crystal	theory	gap slope with pressure [meV/GPa]	calculated gap slope with log volume [eV]	calculated least direct gap slope with log volume [eV]	log moment slope with log volume	hydrostatic bulk modulus [GPa]
triplite-type Co2(PO4)F	r2SCAN+U	-6.1	0.80	0.72	0.03	132